Simulation summary

Task: estimate the PET-OMat-S (machine-learned potential) result for Pt7In in No. 225.
Answer: average volume per atom 16.1 A^3/atom

Task: estimate the DFT (PBEsol) result for Cd2OSe in No. 122 (P = 2 GPa).
Answer: average volume per atom 20.8 A^3/atom